Q: What does HSE06 at r2SCAN's lattice give for a silicon–vacancy defect pair (SiHf–VO) in ordered Hf0.5Zr0.5O2 (Pc) (polar orthorhombic phase, Hf and Zr in alternate (001) planes, charge +2, at a 3-fold site of O, C1 symmetry)?
A: The mean distance from Si to 4 O neighbours (for the defect's Si) is 1.679 Å.